Within PBEsol, Cu-site Nb impurity at the 60° dislocation (b = 1/2⟨110⟩) in copper [Fm-3m, No. 225] (b = 1/2⟨110⟩, ξ ∥ ⟨110⟩, (111) glide plane, defect repeated periodically every 7.6 Å along the line) is found to have a distance from Nb to its nearest atom (at the core) of 2.54 Å, a Löwdin charge of Nb (at the core) of -0.49 e, a distance of its best site from the core's centre of 3.5 Å and an excess Voronoi volume of its best site in the clean core of 5.9 %.

Nb substituting for Si at an undissociated 60° dislocation in elemental silicon [Fd-3m, No. 227] (Burgers vector 1/2⟨110⟩, line along ⟨110⟩, glide plane (111), core structure: glide set, with a 5/7 ring and its core atoms paired along the line, one defect per 15.4 Å of line) was studied in r2SCAN, where its distance from Nb to its nearest atom (in the bulk, charge 0) equals 2.51 Å, its Löwdin charge of Nb (in the bulk, charge 0) equals 0.60 e, its Hirshfeld moment of Nb (in the bulk, charge 0) equals 0.73 μB and its relaxation volume (in the bulk, charge 0) equals 10.0 Å³.